{"formula": "cubic CdSe(110)/cubic HfO2(110) heterointerface, lattice match 2", "xc": "r²SCAN+rVV10 with HSE06 band edges", "barrier height for holes going from CdSe to HfO2 [eV]": 1.93, "barrier height for electrons going from HfO2 to CdSe [eV]": -2.11}
{"formula": "film of body-centered tetragonal In(101) on CsCl-type YbIn(111), lattice match 3", "xc": "r²SCAN+rVV10", "interface separation energy [J/m^2]": 1.59, "shortest interatomic distance across the interface [Å]": 3.09, "contact potential difference [eV]": 1.42}
{"formula": "RuZrGe", "sg": "Ima2", "xc": "r²SCAN", "shear modulus G [GPa]": 100, "Young's modulus E [GPa]": 257}
{"formula": "BaSO4(001) (baryte structure)–Au(111) interface", "xc": "r²SCAN+rVV10", "metal–substrate distance [Å]": 2.50}
{"formula": "film of hexagonal Ti2AlC(0001) on cubic BaO(100)", "xc": "r²SCAN+rVV10", "shortest interatomic distance across the interface [Å]": 1.97, "interface dipole barrier [eV]": 4.05}
{"formula": "junction between Hg0.25Mg0.75S0.875Te0.125 and AlPSb (Sb fraction 0.625), coherently strained to (110)-oriented InP", "xc": "HSE06 + spin-orbit coupling", "remark": "this method failed a lab check: barrier for electrons", "barrier height for electrons going from Hg0.25Mg0.75S0.875Te0.125 to AlP0.375Sb0.625 [eV]": 0.483}
{"formula": "Fm-3m TiN(100) on R-3m CaCN2(01-12)", "xc": "r²SCAN+rVV10 with HSE06 band edges", "remark": "this method failed a lab check: a barrier's change between two metals on one substrate", "electron Schottky barrier [eV]": 1.82, "hole Schottky barrier [eV]": 3.03}
{"formula": "I4/mmm Tb2O2Te(103) on Pm-3m SrTiO3(110)", "xc": "r²SCAN+rVV10 with HSE06 band edges", "remark": "4f levels left out", "barrier height for holes going from Tb2O2Te to SrTiO3 [eV]": 2.63, "barrier height for electrons going from SrTiO3 to Tb2O2Te [eV]": 1.06}
{"formula": "film of monoclinic Ta2Se3(10-1) on tetragonal HfO2(001), lattice match 2", "xc": "r²SCAN+rVV10", "shortest interatomic distance across the interface [Å]": 2.95, "interface dipole barrier [eV]": -0.0773}
{"formula": "P21/m HfTe3(001) on Pnma CaH2(011)", "xc": "r²SCAN+rVV10", "remark": "this method failed a lab check: work of separation", "interface separation energy [J/m^2]": 0.372}
{"formula": "LaOCl/MoTe2 vdW heterojunction", "xc": "r²SCAN+rVV10 with HSE06 band edges", "remark": "this method failed a lab check: barrier for holes", "barrier height for holes going from MoTe2 to LaOCl [eV]": 3.01}
{"formula": "tetragonal La2Pd2O5(100) covered by fcc Pt(100), lattice match 2", "xc": "r²SCAN+rVV10 with HSE06 band edges", "remark": "this method failed a lab check: a barrier's change between two metals on one substrate", "electron Schottky barrier [eV]": 1.29, "hole Schottky barrier [eV]": 1.57}
{"formula": "TaSi2 contact on Si(111)", "xc": "r²SCAN", "interfacial energy [J/m^2]": 1.82}
{"formula": "SrSn0.75Ge0.25O3/Sr0.5Pb0.5Sn0.75Ge0.25O3 on SrTiO3(001)", "xc": "a dielectric-dependent hybrid + spin-orbit coupling", "remark": "this method failed a lab check: barrier for electrons", "barrier height for electrons going from SrSn0.75Ge0.25O3 to Sr0.5Pb0.5Sn0.75Ge0.25O3 [eV]": -0.0697}
{"formula": "P63/mmc MoTe2(0001) on I4/mcm KN3(100)", "xc": "r²SCAN+rVV10 with HSE06 band edges", "barrier height for holes going from MoTe2 to KN3 [eV]": 1.19, "barrier height for electrons going from KN3 to MoTe2 [eV]": -3.12}
{"formula": "Sn2Ba3S7", "sg": "P2_1/c", "xc": "an estimate of the branch point (r²SCAN+rVV10)", "branch-point energy EBP above the valence-band edge [eV]": 1.51}
{"formula": "cubic CuCl(110)/monoclinic Cu2GeSe3(010) heterointerface", "xc": "r²SCAN+rVV10 with HSE06 band edges", "barrier height for holes going from CuCl to Cu2GeSe3 [eV]": -0.761, "barrier height for electrons going from Cu2GeSe3 to CuCl [eV]": 1.12}
{"formula": "P4/nmm PrSF(001) on C2/m As2Te3(100)", "xc": "r²SCAN+rVV10", "interface separation energy [J/m^2]": 0.337, "shortest interatomic distance across the interface [Å]": 3.36, "interface dipole barrier [eV]": 0.311}
{"formula": "Au3Pd13", "sg": "Amm2", "xc": "r²SCAN", "ΔHf [eV per atom]": -0.03}
{"formula": "In in Cu at 400 K", "xc": "r²SCAN", "Gibbs free energy of grain boundary segregation [eV]": -0.603, "segregation energy at the most favourable site [eV]": -0.925, "volume misfit of the solute atom [Å3]": 9.81}
{"formula": "HfN(100)/ZrS2 monolayer", "xc": "r²SCAN+rVV10", "remark": "the sheet didn't stay whole", "energy per unit area to separate the interface into unrelaxed slabs [J/m^2]": 2.17, "interlayer spacing at the contact [Å]": 2.59, "contact work function [eV]": 2.24, "vacuum level change (sheet-covered minus bare surface) [eV]": 2.95}
{"formula": "film of bcc Na(111) on trigonal HfSe2(0001)", "xc": "r²SCAN+rVV10", "remark": "this method failed a lab check: work of separation", "interface separation energy [J/m^2]": 0.953}
{"formula": "Im-3m Na(110) on Fm-3m YH2(111), fit 3", "xc": "r²SCAN+rVV10", "interface separation energy [J/m^2]": 0.539, "shortest interatomic distance across the interface [Å]": 2.39, "contact potential difference [eV]": -0.0246}
{"formula": "film of fcc Rh(100) on cubic FeSi(100)", "xc": "r²SCAN+rVV10", "remark": "this method failed a lab check: work of separation", "interface separation energy [J/m^2]": 5.04}